Computed values

Calculations on ordered Sr0.5Ca0.5Ag (space group P4/mmm) with MS-B86bl yield an electronic density of states near the Fermi level (within about 0.2 eV) of 0.767 states/eV per atom.

With HSE12s, we obtain for Hf2BTe (space group R-3m) an electronic density of states near the Fermi level (within about 0.2 eV) of 0.339 states/eV per atom and an average Fermi velocity of 6.206 10⁵ m/s.

Calculations on MgSn2 (space group R32) (in the MgIn2 lattice) with N12 (remark: doubtful) yield an electronic density of states near the Fermi level (within about 0.2 eV) of 0.476 states/eV per atom.

With DFT (PBEsol), we obtain for PdNi2Ga (space group P4/mmm) (on the lattice of PdNi2Al) an electronic density of states near the Fermi level (within about 0.2 eV) of 0.904 states/eV per atom, an average Fermi velocity of 2.552 10⁵ m/s, a spin polarization near EF of -41.71 % and a maximum atom-resolved spin moment of 0.343 μB.

Calculations on HfNbCu (space group P4/nmm) (in the HfMoCu lattice) with HSE12 yield an electronic density of states near the Fermi level (within about 0.2 eV) of 0.571 states/eV per atom.

Calculations on MoPtNi2 (space group I-4m2) with BEEF-vdW yield an electronic density of states near the Fermi level (within about 0.2 eV) of 0.847 states/eV per atom and an average Fermi velocity of 2.865 10⁵ m/s.

Calculations on TiTaVRh (space group F-43m) with MVS yield an electronic density of states near the Fermi level (within about 0.2 eV) of 1.013 states/eV per atom and an average Fermi velocity of 2.627 10⁵ m/s.

With hybrid DFT (HSE06), we obtain for MnNi7 (space group Fm-3m) ((001) biaxial strain, ε = -0.75%) (remark: doubtful: the cells may be in different spin or electronic states, so their differences needn't come from the stated change) an electronic density of states near the Fermi level (within about 0.2 eV) of 0.407 states/eV per atom, a spin polarization near EF of -39.51 %, a maximum atom-resolved spin moment of 3.915 μB, a total energy per atom referenced to zero strain of 0.514 meV atom⁻¹ and a mean in-plane stress (negative in compression) of -0.769 GPa.